Simulation summary

Q: What does r2SCAN give for orthorhombic Zn5MgLa6 [#71]?
A: The reflection dip wavelength λ_dip is 650 nm and the R_min at the reflectivity dip is 58 %.

Q: What does r2SCAN give for tetragonal Fe4Hf4Si7 [#139]?
A: The magnitude of ms(Fe) with SOC is 1.64 Bohr magnetons.

Q: What does r2SCAN+rVV10 give for hexagonal BiY2As [#194]?
A: The ratio of absorption cross-section to particle volume for a small sphere suspended in water at wavelengths of 400 to 700 nm is 10 μm²/μm³ and the ratio of absorption cross-section to particle volume for a small sphere suspended in water at wavelengths of 700 to 1350 nm is 6.1 μm²/μm³.

Task: estimate the r2SCAN result for orthorhombic Au3Cu4 [#71].
Answer: average QTAIM atomic volume of Cu 11.2 Å3 and average QTAIM atomic volume of Au 18.0 Å3